First-principles data

Q: What does r2SCAN give for monoclinic Na2LaSbTe4 [P2/m]?
A: The Te–neighbour distance averaged over the 6 closest atoms is 3.224 Å.

Q: What does HISS give for the (11-20) surface of RuCo3 [P-6m2] (7.7 Å film)?
A: The calculated Eg is 0.00 eV.